Calculated properties

The (0001) surface plane of hexagonal Ti3S4 (P6_3/m) (6.7 Å thick film) was studied in DFT-PBEsol, where its mean NN distance equals 2.328 Å, its film thickness t from the outermost nuclear positions equals 5.806 Å and its closest atom–atom distance equals 2.290 Å.
Within PBE+D3(BJ), an ultrathin sheet of monoclinic Sn2S3Se (Cm) (1-layer slab) is found to have a mean NN distance of 2.606 Å, a distance between the outermost atomic planes of 3.118 Å, an a-axis lattice constant of 3.705 Å and a b-axis lattice constant of 6.408 Å.
Within DFT-PBEsol, the (10-10) surface plane of rhombohedral WTeO6 (R-3) (7.3 Å thick film) is found to have a mean NN distance of 1.812 Å, a film thickness t from the outermost nuclear positions of 8.504 Å and a closest atom–atom distance of 1.697 Å.
Within DFT (r2SCAN), the (111) surface plane of cuprite-type silver oxide (5.4 Å thick film) is found to have a mean NN distance of 2.063 Å, a film thickness t from the outermost nuclear positions of 4.170 Å and a closest atom–atom distance of 2.034 Å.
A sheet of GeC (Imm2) (2 layers) was studied in rev-vdW-DF2, where its mean NN distance equals 1.850 Å, its distance between the outermost atomic planes equals 16.06 Å and its average spacing between neighboring layers equals 9.962 Å.
Within DFT-PBE, the (010) surface of Ga3AsSb2 (Imm2) (6.4 Å film) is found to have a mean NN distance of 2.576 Å, a film thickness t from the outermost nuclear positions of 4.820 Å and a closest atom–atom distance of 2.513 Å.
Within DFT-PBEsol, the (11-20) surface of Cd2PI (P3m1) (4.3 Å film) is found to have a mean NN distance of 2.538 Å, a film thickness t from the outermost nuclear positions of 3.038 Å and a closest atom–atom distance of 2.435 Å.
The (11-20) surface plane of trigonal CdHgS2 (P3m1) (8.4 Å thick film) was studied in DFT-PBE, where its mean NN distance equals 2.512 Å, its film thickness t from the outermost nuclear positions equals 6.691 Å and its closest atom–atom distance equals 2.478 Å.
The (010) surface plane of orthorhombic silver copper sulfide (AgCuS) (Cmcm) (6.7 Å thick film) was studied in DFT (r2SCAN), where its mean NN distance equals 2.247 Å, its film thickness t from the outermost nuclear positions equals 5.980 Å and its closest atom–atom distance equals 2.117 Å.
Within DFT-PBE, the (110) surface plane of tetragonal Ni2Cu3Al5 (P4/mmm) (6.2 Å thick film) is found to have a mean NN distance of 2.512 Å, a film thickness t from the outermost nuclear positions of 4.352 Å and a closest atom–atom distance of 2.420 Å.
Within DFT (r2SCAN), the (0001) surface plane of low quartz (silica) (7.3 Å thick film) is found to have a mean NN distance of 1.577 Å, a film thickness t from the outermost nuclear positions of 6.481 Å and a closest atom–atom distance of 1.513 Å.
A sheet of BiSbTe3 (C2/m) (2 layers) was studied in PBE+D3(BJ), where its mean NN distance equals 3.034 Å, its distance between the outermost atomic planes equals 17.59 Å and its average spacing between neighboring layers equals 10.11 Å.
Within DFT-PBEsol, the (100) surface of η2-AlCu (C2/m) (5.9 Å film) is found to have a mean NN distance of 2.411 Å, a film thickness t from the outermost nuclear positions of 4.669 Å and a closest atom–atom distance of 2.373 Å.
Within DFT-PBEsol, the (10-10) surface of Cr2GaC MAX phase (P63/mmc) (9.8 Å film) is found to have a mean NN distance of 2.092 Å, a film thickness t from the outermost nuclear positions of 8.977 Å and a closest atom–atom distance of 1.918 Å.
Within DFT-PBE, the (100) surface of GaIn2PAs2 (I-4m2) (8.4 Å film) is found to have a mean NN distance of 2.527 Å, a film thickness t from the outermost nuclear positions of 6.869 Å and a closest atom–atom distance of 2.467 Å.
Within PBE+D3(BJ), an ultrathin sheet of rhombohedral InGaSe3 (R3m) (1-layer slab) is found to have a mean NN distance of 2.504 Å, a distance between the outermost atomic planes of 6.527 Å and an a-axis lattice constant of 3.934 Å.